formula, system, method, remark, quadrupole coupling C_Q of ¹⁷O [MHz]
amorphous InGaZnO4, "O atom (bonded to 1 In and 2 Ga; 2.62 Å from the defect) at an O vacancy holding one H (charge +1; as H on metal; the missing O was bonded to 1 In, 1 Ga and 2 Zn; nearest metals Ga at 1.9 Å, In at 2.3 Å, Zn at 2.6 Å, Zn at 3.1 Å and In at 3.6 Å)", LAK on r2SCAN geometries, such values missed their lab check; a learned potential made the glass; includes a lasting rearrangement of the glass, 4.45